[r2SCAN-D4//ωB97X-D3(BJ)] gas-phase dissociation CoCp(CO)(PH3) → CoCp(PH3) + CO (remark: not checked against measurements): ΔE_diss(0 K) = 1.99 eV